{"compound": "α-Al2O3", "system": "iron in an interstitial position, charge state +1, 3 unpaired electrons", "method": "HSE06 (partly with r2SCAN force constants) + T-matrix", "remark": "not checked against measurements; the defect's scattering is probably a little low; a charged defect's resonance can depend on the cell's size; leaves out scattering by the defect's spin or reorientation", "first (lowest) phonon-scattering resonance frequency, from phase shifts, whether sharp or broad [THz]": 4.5}
{"compound": "wurtzite GaN", "space_group": "P63mc", "system": "fluorine in an interstitial position, defect charge of -1", "method": "PBEsol (partly with r2SCAN force constants) + T-matrix", "remark": "not checked against measurements; the defect's scattering is probably a little low; a charged defect's resonance can depend on the cell's size", "first (lowest) phonon-scattering resonance frequency, from phase shifts, whether sharp or broad [THz]": 7.3}
{"compound": "alpha-Ga2O3", "space_group": "R-3c", "system": "Zr on Ga's site, charge +1", "method": "HSE06 (partly with r2SCAN force constants) + T-matrix", "remark": "not checked against measurements; the defect's scattering is probably a little low; a charged defect's resonance can depend on the cell's size", "first (lowest) phonon-scattering resonance frequency, from phase shifts, whether sharp or broad [THz]": 4.1}
{"compound": "4H-SiC", "space_group": "P63mc", "system": "Na on Si's site, 4H polytype, quasi-cubic (k) Si site, neutral, 3 unpaired electrons", "method": "HSE06 (partly with r2SCAN force constants) + T-matrix", "remark": "not checked against measurements; leaves out scattering by the defect's spin or reorientation; the change in the bonds probably reaches beyond the atoms calculated; from a small supercell, whose images affect the defect strongly", "first (lowest) phonon-scattering resonance frequency, from phase shifts, whether sharp or broad [THz]": 5.0}
{"compound": "2H-AlN", "system": "manganese in an interstitial position, defect charge of +1", "method": "PBEsol (partly with r2SCAN force constants) + T-matrix", "remark": "not checked against measurements; the defect's scattering is probably a little low; a charged defect's resonance can depend on the cell's size", "first (lowest) phonon-scattering resonance frequency, from phase shifts, whether sharp or broad [THz]": 8.0}
{"compound": "Ge-I", "system": "gold on a lattice site, defect charge of -1", "method": "HSE06 (partly with r2SCAN force constants) + T-matrix", "remark": "not checked against measurements; rough, as its electronic state depends on the k-points; the force constants are rough", "first (lowest) phonon-scattering resonance frequency, from phase shifts, whether sharp or broad [THz]": 1.4}
{"compound": "ZnInGaO4", "space_group": "R3m", "system": "manganese incorporated on the zinc sublattice, modeled as ordered, net defect charge +3 e, N↑ − N↓ = 2", "method": "PBEsol (partly with r2SCAN force constants) + T-matrix", "remark": "not checked against measurements; the defect's scattering is probably a little low; a charged defect's resonance can depend on the cell's size; leaves out scattering by the defect's spin or reorientation; the real, disordered material conducts heat much less well", "first (lowest) phonon-scattering resonance frequency, from phase shifts, whether sharp or broad [THz]": 2.1}
{"compound": "diamond cubic Si", "system": "yttrium on a lattice site, defect charge -1, Y relaxes away from the ideal site", "method": "PBEsol (partly with r2SCAN force constants) + T-matrix", "remark": "not checked against measurements; from a small supercell, whose images affect the defect strongly; rough, as it relaxed to another structure than r2SCAN's; that move may be an artifact of one k-point; rough, as its distortion may be an artifact of one k-point", "first (lowest) phonon-scattering resonance frequency, from phase shifts, whether sharp or broad [THz]": 1.5}
{"compound": "zinc-blende GaAs", "system": "aluminum in an interstitial position, defect charge of +3", "method": "HSE06 (partly with r2SCAN force constants) + T-matrix", "remark": "not checked against measurements; the defect's scattering is probably a little low; a charged defect's resonance can depend on the cell's size", "first (lowest) phonon-scattering resonance frequency, from phase shifts, whether sharp or broad [THz]": 4.3}
{"compound": "zinc-blende BN", "system": "copper incorporated on the boron sublattice, defect charge of -2", "method": "PBEsol (partly with r2SCAN force constants) + T-matrix", "remark": "not checked against measurements; the defect's scattering is probably a little low; a charged defect's resonance can depend on the cell's size; from a small supercell, whose images affect the defect strongly", "first (lowest) phonon-scattering resonance frequency, from phase shifts, whether sharp or broad [THz]": 6.4}
{"compound": "zinc-blende AlP", "system": "antimony incorporated on the phosphorus sublattice, neutral charge state", "method": "r2SCAN + T-matrix", "remark": "not checked against measurements", "first (lowest) phonon-scattering resonance frequency, from phase shifts, whether sharp or broad [THz]": 2.6}
{"compound": "MgO", "space_group": "Fm-3m", "system": "hydrogen incorporated on the oxygen sublattice, defect charge of +1", "method": "r2SCAN + T-matrix", "remark": "not checked against measurements; the defect's scattering is probably a little low; a charged defect's resonance can depend on the cell's size", "first (lowest) phonon-scattering resonance frequency, from phase shifts, whether sharp or broad [THz]": 11}
{"compound": "rutile SnO2", "space_group": "P42/mnm", "system": "lanthanum incorporated on the tin sublattice, defect charge of -1", "method": "PBEsol (partly with r2SCAN force constants) + T-matrix", "remark": "not checked against measurements; the defect's scattering is probably a little low; a charged defect's resonance can depend on the cell's size", "first (lowest) phonon-scattering resonance frequency, from phase shifts, whether sharp or broad [THz]": 1.1}